According to DFT-LDA, CuAgZnGeS₄ [I4̄, tetragonal] has a V/N of 19.0 Å^3/atom.
At the WC level, Pb₅ZnS₆ [P3̄m1, trigonal] (remark: doubtful: it includes the strain energy of another functional's geometry) shows a ΔEf of -0.52 eV per atom.
According to DFT (PBEsol), NaSnAlF6 [P1] has a ΔEf of -2.93 eV per atom.
According to DFT (PBEsol), Ba4InGa5Si2 [Imm2] has an incompressibility of 44 GPa.
At the PET-OMat-S (machine-learned potential) level, BaAgSi₆ [P4/mmm, tetragonal] shows a C44 of 22.25 GPa, a ν (Hill average) of 0.353, a longitudinal wave speed cL in a polycrystal of 4.743 km s⁻¹, a polycrystalline shear wave velocity of 2.259 km s⁻¹ and an elastic Debye temperature θD of 279.2 K.
According to HSE06 hybrid DFT, BaGa₂Se₄ [I4/m, tetragonal] has a calculated bandgap of 3.17 eV.
At the BEEF-vdW level, Ta₃Ir [Pm3̄n, cubic] shows a ν (Hill average) of 0.278, a longitudinal wave speed cL in a polycrystal of 4.824 km s⁻¹, a polycrystalline shear wave velocity of 2.674 km s⁻¹ and an elastic Debye temperature θD of 342.9 K.
At the mBEEF level, perovskite lanthanum indate (uniaxial [100] strain of -2.25%) shows an E_strain of 4.310 meV/atom and an axial stress under uniaxial loading (tensile positive) of -3.793 GPa.
According to DFT (PBEsol), GeSi11C2 [R3m] (-1.6% uniaxial strain along [0001]) has a calculated bandgap of 0.00 eV.
According to PBEsol+D3(BJ), Cs₃RbAg₂P₂ [Pm, monoclinic] has a ΔEf of -0.43 eV per atom.
According to HSE06 hybrid DFT, HfAuGa [F4̄3m, cubic] has a calculated bandgap of 0.84 eV.
According to r2SCAN meta-GGA, Sc₃Ru₂Cd [P4/mmm, tetragonal] (remark: doubtful) has an average DOS within approximately ±0.2 eV of the Fermi level of 0.623 states/eV per atom.
According to PET-OMat-S (machine-learned potential), AgTi₄SnC₂ [P6̄m2, hexagonal] has an incompressibility of 126 GPa.
At the BLYP level, VWSi₂C₄ [P3m1, trigonal] shows a V/N of 11.8 Å^3/atom.
At the r2SCAN meta-GGA level, Sr₂ZrTiO₆ [C2/m, monoclinic] (biaxially strained by -1.6% in the (001) plane) shows a cell length a of 9.644 Å, a unit cell dimension b of 5.579 Å, a unit-cell edge length c of 5.716 Å, a crystal density of 5.385 g/cm3, an average distance from each atom to its closest neighbor of 2.082 Å and a shortest Sr–X distance (X in the first shell) of 2.534 Å.
According to HSE06 hybrid DFT, Sc₂ZrN₃ [Immm, orthorhombic] has a V/N of 11.5 Å^3/atom.
At the HSE06 hybrid DFT level, lithium hafnate [Cmmm, orthorhombic] (remark: doubtful: two programs disagree under PBEsol) shows a ΔEf of -2.88 eV per atom. In experiments on Li2HfO3 (monoclinic, C2/c), the formation enthalpy is -1774 kJ/mol (298 K).
At the DFT (PBEsol) level, KZnHgGaSe4 [I-4] shows a max. Γ phonon freq. (computed cell) of 227.9 cm^-1.
At the DFT (PBEsol) level, NiRhAl₃ [Cmcm, orthorhombic] shows an incompressibility of 163 GPa.
According to r2SCAN meta-GGA, Ge₂MnSe₄ [R3̄m, rhombohedral] (under 1 GPa pressure) has an average DOS within approximately ±0.2 eV of the Fermi level of 0.380 states/eV per atom, a spin polarisation of the electronic states near the Fermi level of 48.50 % and a maximum site-projected spin moment of 3.925 μ_B.
According to DFT-LDA, half-Heusler MgNiSb [F4̄3m, cubic] has an average DOS within approximately ±0.2 eV of the Fermi level of 0.461 states/eV per atom and a mean Fermi speed of 6.980 10⁵ m/s.
At the HISS level, KAgC2 [P4/mmm] (-2.25% biaxial strain in the (110) plane) shows a calculated bandgap of 3.62 eV.
At the DFT (PBEsol) level, PtRhAl₂ [I4̄m2, tetragonal] (keeping the PtNiAl₂ lattice) shows a basal-plane ρλ of 9.363 10⁻¹⁶ Ω m² and a bulk resistivity × MFP, c direction of 10.40 10⁻¹⁶ Ω m².
At the optB86b-vdW level, Mg₃Pb₂HgS₆ [P3m1, trigonal] (remark: doubtful) shows a harmonic average of the effective mass of holes over crystal directions of 0.998 m0.